First-principles data

At the LAK with a full core hole on r2SCAN geometries level, an O atom (of a hydroxyl; neighbours Zn at 2.20 Å (which has 4 O), In at 2.21 Å (5 O), In at 2.26 Å (5 O); H at 0.975 Å; 0.97 Å from the defect) at interstitial H (charge +1; as a hydroxyl; nearest metals Zn at 2.6 Å, In at 2.6 Å, In at 2.7 Å, Zn at 2.9 Å and Zn at 3.1 Å) in low-density amorphous structure of InGaZnO4 at 5.24 grams per cubic centimetre (remark: such values missed their lab check; a learned potential made the glass) shows an O K-edge XAS onset shift vs. the same atom in the defect-free structure of 2.23 eV and an O K-edge XAS spectral centroid relative to that of the same atom in the absence of the defect of 0.76 eV.

According to DFT (r2SCAN), an In atom (bonded to 6 O; 3.51 Å from the defect) at interstitial H (charge -1; as a hydroxyl; nearest metals In at 2.6 Å, In at 2.7 Å, In at 2.8 Å, In at 2.8 Å and In at 3.1 Å) in amorphous In2O3 (a-In2O3) (remark: not checked against measurements; a learned potential made the glass; it may ionize in a larger cell; metals trap two of the electrons, and in HSE06 such forms are almost never as stable as charge +1; includes a lasting rearrangement of the glass; without the cell's charged background, about 0.2 eV higher per unit of positive charge; with the core hole its sign may differ) has an initial-state In 1s core-level shift (CLS) from the mean In binding energy in the defect-free film of 0.20 eV and an initial-state indium 1s core-electron binding energy minus that of the same atom without the defect of -0.15 eV.